Calculated properties

hybrid DFT (HSE06) gives Cd7HgTe8 (#216) a calculated bandgap energy of 1.28 eV.